DFT results

Calculations on ZrNiCuAl [P-6m2] with SevenNet-l3i5 (machine-learned potential) yield a bulk modulus of 130 GPa. Calculations on Zn$_{2}$Si [Fm-3m] with GGA-PBEsol yield a bulk modulus of 83 GPa. With GGA-PBEsol, we obtain for CoBiS [Pmn2$_{1}$] a bulk modulus of 118 GPa. With GGA-PBEsol, we obtain for WRh2 [Cmcm] a bulk modulus of 319 GPa. Calculations on Ba$_{2}$TiMnO$_{6}$ [Fm-3m] with PET-OMat-S (machine-learned potential) (remark: not the ground state) yield a bulk modulus of 145 GPa. Calculations on KCsMg2As2 [P4mm] with PET-OMAD-S (machine-learned potential) yield a bulk modulus of 21 GPa. With r2SCAN meta-GGA, we obtain for Co$_{5}$Ni [P4/mmm] a bulk modulus of 210 GPa. With HSE06+D3(BJ), we obtain for Pt$_{3}$SSe$_{2}$Te$_{3}$ [P3m1] a bulk modulus of 85 GPa.